DFT results

ordered Ga0.4Al0.6Sb (space group Cm, no. 8) by GLLB-SC (remark: doubtful) => effective mass of electrons 0.07 mₑ
InScAlN3 (space group P3m1, no. 156) by BLYP => effective mass of electrons 0.29 mₑ
ordered Ga0.5Al0.5N (space group Cm, no. 8), +2% biaxial strain in the (010) plane by GGA-PBE => effective mass of electrons 0.22 mₑ
cotunnite-type calcium hydride (space group Pnma, no. 62), -2.4% biaxial strain in the (010) plane by PBE+D3(BJ) (remark: doubtful: the result may have an error that comes from the set-up or the analysis) => effective mass of electrons 0.73 mₑ
In2Al2S3Se (space group Pm, no. 6), +1.5% biaxial strain in the (010) plane by GLLB-SC (remark: doubtful) => effective mass of electrons 0.41 mₑ
ordered WSe0.75Te1.25 (space group P3m1, no. 156) by GGA-PBE => effective mass of electrons 0.50 mₑ
CaZn2P2 (space group P-3m1, no. 164), -1.5% biaxial strain in the (11-20) plane by GGA-PBEsol => effective mass of electrons 0.32 mₑ
Sr4PtO6 (space group R-3c, no. 167) by BLYP (remark: doubtful) => effective mass of electrons 2.25 mₑ